First-principles data

fluorite-type NiSi₂, temperature: 1200 | PET-MAD, by classical dynamics | linear thermal expansivity α averaged over 300–1200 K in MD with a foundation potential 15.8 ×10⁻⁶ K⁻¹
Ca₂YTh₃Sb₆ (C2/m), temperature: 1200 | PET-MAD, by classical dynamics | linear thermal expansivity α averaged over 300–1200 K in MD with a foundation potential 11.3 ×10⁻⁶ K⁻¹
6H-GaAs, temperature: 1200 | PET-MAD, by classical dynamics | linear thermal expansivity α averaged over 300–1200 K in MD with a foundation potential 8.7 ×10⁻⁶ K⁻¹
Mn₂ThU₇N₁₆ (Amm2), temperature: 1200 | PET-OMat, by classical dynamics | linear thermal expansivity α averaged over 300–1200 K in MD with a foundation potential 12.1 ×10⁻⁶ K⁻¹